First-principles data

crystal	space group	system	functional	remark	surface energy per unit area [J/m²]	observed
(10-10) Mn2Fe3Al4 surface	P-3m1	film 7.1 angstroms in thickness	r2SCAN	doubtful: it includes the strain energy of another functional's geometry	1.9	-
Mg2PdAu8	C2/m	(001) surface, 12.4 Å film	HSE06	doubtful: it includes the strain energy of another functional's geometry	1.1	-
(0001) Al surface	R-3m	film 14.0 angstroms in thickness	vdW-DF-cx	doubtful: it includes the strain energy of another functional's geometry	1.0	Al (Fm-3m): mean surface energy = 1.14 J/m² (at 23-32% of melting temperature, possibly oxidized surface, void annealing)
(100) ordered Cs0.75Na0.25Te surface	Immm	film 8.6 angstroms in thickness	r²SCAN+D3(BJ)	-	0.3	-
(10-10) TiCoGe surface	P6_3mc	film 13.7 angstroms in thickness	HSE06	doubtful: it includes the strain energy of another functional's geometry	2.5	-
(010) ordered In0.2Ga0.4Al0.4P surface	Cm	film 7.8 angstroms in thickness	MS0	doubtful: it includes the strain energy of another functional's geometry	0.9	-
CrCo3	I4/mmm	(100) surface, 5.2 Å film	PBEsol	doubtful	3.5	-
(101) Ra2TeH2 surface	I4/mmm	film 4.2 angstroms in thickness	PET-MAD-S 1.6 (machine-learned potential)	-	0.4	-
Ba3SnN	P63/mmc	(11-20) surface, 11.3 Å film	PET-OMAD-S (machine-learned potential)	-	0.3	-
V3Rh2Pt	P4/mmm	(110) surface, 3.8 Å film	HSE06	doubtful: it includes the strain energy of another functional's geometry	2.7	-
(110) Hf4PdCu surface	P4/mmm	film 9.0 angstroms in thickness	N12	doubtful: it includes the strain energy of another functional's geometry	2.1	-
(10-10) Hf6NiSe2 surface	P-62m	film 6.3 angstroms in thickness	HSE06	doubtful: it includes the strain energy of another functional's geometry	1.4	-
(001) Nb6Mo5Mn surface	Immm	film 20.2 angstroms in thickness	SevenNet-l3i5 (machine-learned potential)	-	2.2	-
(010) Ag2In5Sn surface	Cm	film 6.4 angstroms in thickness	HSE06	doubtful: it includes the strain energy of another functional's geometry	0.3	-
(100) K2NaCdF6 surface	I4/m	film 12.0 angstroms in thickness	PBEsol	-	0.4	-
(11-20) CoAg2Cu3 surface	P-3m1	film 8.0 angstroms in thickness	HSE06	doubtful: it includes the strain energy of another functional's geometry	1.0	-
Cs5CuSb2	R-3m	(11-20) surface, 6.3 Å film	PBEsol	-	0.2	-
(100) Ag2SiSe3 surface	Cmc2_1	film 6.0 angstroms in thickness	PBEsol	-	0.2	-
(110) La5AgIn4 surface	P4/mmm	film 7.8 angstroms in thickness	HSE06	doubtful: it includes the strain energy of another functional's geometry	0.8	-
(11-20) ordered Hf0.75Ti0.25P surface	P3m1	film 9.0 angstroms in thickness	r²SCAN+SOC	doubtful: it includes the strain energy of another functional's geometry	1.8	-
(100) ordered Mg0.5Zn0.5Te surface	Pna2_1	film 11.4 angstroms in thickness	PBEsol	-	0.3	-
(10-10) Li4SrBi2 surface	R-3m	film 6.9 angstroms in thickness	r2SCAN	-	0.7	-
(0001) Ti2Pt3Zn2 surface	R-3m	film 19.9 angstroms in thickness	LDA	doubtful: it includes the strain energy of another functional's geometry	1.1	-
(110) YNb2Ru3 surface	P4/mmm	film 6.7 angstroms in thickness	HSE06	doubtful: it includes the strain energy of another functional's geometry	2.1	-